Computed values

With r²SCAN+U, we obtain for LiAgCoF6 in C2/c a Bader partial charge averaged over Li sites of 0.92 e, a Bader partial charge averaged over Ag sites of 1.33 e, a Bader partial charge averaged over Co sites of 1.98 e and a Bader partial charge averaged over F sites of -0.71 e. With r²SCAN+rVV10, we obtain for C9H7FO2S in P-1 a Bader partial charge averaged over C sites of 0.01 e and a Bader partial charge averaged over H sites of 0.11 e. Calculations on Ti3AtCl7 in P1 with r²SCAN+U+rVV10 yield a Bader partial charge averaged over Ti sites of 1.75 e, a Bader partial charge averaged over At sites of -0.42 e and a Bader partial charge averaged over Cl sites of -0.69 e. Calculations on Ca2BiZrO6 in R3 with r²SCAN yield a Bader partial charge averaged over Ca sites of 1.60 e, a Bader partial charge averaged over Bi sites of 2.16 e, a Bader partial charge averaged over Zr sites of 2.63 e and a Bader partial charge averaged over O sites of -1.33 e. Calculations on CaMn2AsO4 in C2 with r²SCAN+U yield a Bader partial charge averaged over Ca sites of 1.58 e, a Bader partial charge averaged over Mn sites of 1.44 e, a Bader partial charge averaged over As sites of 1.08 e and a Bader partial charge averaged over O sites of -1.38 e. With r²SCAN, we obtain for CrFeRuGa in Imm2 a Bader partial charge averaged over Cr sites of 0.67 e, a Bader partial charge averaged over Fe sites of 0.18 e, a Bader partial charge averaged over Ru sites of -0.82 e and a Bader partial charge averaged over Ga sites of -0.04 e. With r²SCAN, we obtain for Zr4Ti3 in P63/m a Bader partial charge averaged over Zr sites of -0.11 e and a Bader partial charge averaged over Ti sites of 0.18 e. Calculations on Ce2NHCl2 in Ibam with r²SCAN yield a Bader partial charge averaged over Ce sites of 1.92 e, a Bader partial charge averaged over N sites of -1.60 e, a Bader partial charge averaged over H sites of -0.65 e and a Bader partial charge averaged over Cl sites of -0.79 e. With r²SCAN, we obtain for TiV6Sn6 in P6/mmm a Bader partial charge averaged over Ti sites of 1.21 e, a Bader partial charge averaged over V sites of 0.56 e and a Bader partial charge averaged over Sn sites of -0.77 e. Calculations on RbCoUS3 in Cmcm with r²SCAN yield a Bader partial charge averaged over Rb sites of 0.84 e, a Bader partial charge averaged over Co sites of 0.63 e, a Bader partial charge averaged over U sites of 2.01 e and a Bader partial charge averaged over S sites of -1.16 e. With r²SCAN+U, we obtain for InW2O2F6 in Cm a Bader partial charge averaged over In sites of 0.96 e, a Bader partial charge averaged over W sites of 2.84 e, a Bader partial charge averaged over O sites of -1.13 e and a Bader partial charge averaged over F sites of -0.73 e. Calculations on VCrFeGa in F-43m with r²SCAN yield a Bader partial charge averaged over V sites of 0.65 e, a Bader partial charge averaged over Cr sites of 0.18 e, a Bader partial charge averaged over Fe sites of -0.36 e and a Bader partial charge averaged over Ga sites of -0.48 e. Calculations on Ce3Sn7 in Cmmm with r²SCAN yield a Bader partial charge averaged over Ce sites of 1.31 e and a Bader partial charge averaged over Sn sites of -0.56 e. Calculations on CrNp8S17 in C2/m with r²SCAN yield a Bader partial charge averaged over Cr sites of 1.42 e, a Bader partial charge averaged over Np sites of 2.04 e and a Bader partial charge averaged over S sites of -1.05 e. With r²SCAN, we obtain for ScMn2Al10 in Cmcm a Bader partial charge averaged over Al sites of 0.42 e. Calculations on La3CoGa2 in C2/c with r²SCAN yield a Bader partial charge averaged over La sites of 1.08 e, a Bader partial charge averaged over Co sites of -1.06 e and a Bader partial charge averaged over Ga sites of -1.09 e.